TaO2(100) [P42/mnm]/LaRhO3(110) [Pnma] stack; r2SCAN+rVV10 with HSE06 band edges (remark: this method failed a lab check: a barrier's change between two metals on one substrate); n-SBH: 1.06 eV; p-SBH: 1.08 eV
TiC(100) [Fm-3m]/MoO3(100) [Pnma] stack; r2SCAN+rVV10 with HSE06 band edges (remark: this method failed a lab check: a barrier's change between two metals on one substrate); n-SBH: 0.278 eV; p-SBH: 2.93 eV
P63/mmc Ti2AlC(0001) on R-3c Al2O3(0001); r2SCAN+rVV10 with HSE06 band edges (remark: this method failed a lab check: a barrier's change between two metals on one substrate); n-SBH: 3.49 eV; p-SBH: 4.70 eV
amorphous Be2Y2O5 on 4H-SiC; r2SCAN with hybrid band edges (remark: a learned potential made the glass; this method failed a lab check: barrier for electrons); conduction-band offset ΔEc (barrier for electrons): 0.983 eV